crystal & space group & system & method & result \\
\hline
ordered Sn$_{0.4}$Si$_{0.6}$ & Imm2, #44 & on the lattice of Ge2Si3 & GGA-PBEsol & average nearest-neighbor distance ⟨d$_{NN}$⟩ 2.309 Å; mean Sn-site bond distance (CN = 4) 2.481 Å \\
Ru$_2$Ni & P4/nmm, #129 & -2% biaxial strain in the (100) plane & GGA-PBEsol & DOS near E$_F$ (about ±0.2 eV) 1.238 states/eV per atom; strain energy 19.38 meV/atom; ⟨σ$_∥$⟩ (tension positive) -12.38 GPa \\